DFT results

[HSE06] Sc3Cu3SeS5 [P31m]: effective mass of electrons = 0.82 m0
[r2SCAN-L] MgZrPd2 [I-4m2] (remark: doubtful: it includes the strain energy of another functional's geometry): configurational energy (P4/mmm ordering taken as zero) = 25.29 meV per atom
[MS1] L12 FePd3 [Pm-3m], spins ferromagnetic: D(E) averaged from about 0.4 eV below to about 0.4 eV above EF = 0.761 states/eV per atom, electron spin polarization in an energy window around EF = -45.32 %, max. atomic spin moment ms = 3.460 Bohr magnetons; vs measured: FePd3 (Cu3Au type, Pm-3m): ordered moment 2.86 μB (for Fe)
[PBEsol] ZnMoO3 [R-3]: ΔHf = -1.67 eV/atom
[WC] Cu3In2Sb [P4/mmm]: D(E) averaged from about 0.2 eV below to about 0.2 eV above EF = 0.361 states/eV per atom
[PBEsol+DMFT] Ni7Ag4 [C2/m]: maximum dynamically screened moment of a d shell in the paramagnetic state = 0.459 Bohr magnetons, largest instantaneous d-shell magnetic moment = 1.034 Bohr magnetons, quasiparticle mass enhancement factor m*/mb = 2.908
[Hartree-Fock] Pt2SnGeSe2 [P2_1], -4.5% biaxial strain in the (001) plane, other dimensions held: theoretical band gap = 6.25 eV
[PET-OMat-S (machine-learned potential)] ordered InTe0.5S0.5 [Ima2], +2.4% biaxial strain in the (001) plane, other dimensions held: total energy per atom referenced to zero strain = 4.810 meV per atom, ⟨σ∥⟩ (tension positive) = 0.990 GPa
[evGW0@r2SCAN] C6H8N2 [P21/c], at 6 GPa: theoretical minimum direct band gap = 5.057 eV
[HSE06] Mn4FeRu3Ni4Ga4 [P-43m], +0.75% uniaxial strain along [111]: magnetization M = 1.23 Bohr magnetons per atom
[r²SCAN] Y2BiTe [Fd-3m]: D(E) averaged from about 0.4 eV below to about 0.4 eV above EF = 0.412 states/eV per atom
[HISS] WCoNi2Ge2 [P4mm], on the lattice of WPdNi2Ge2: theoretical band gap = 0.00 eV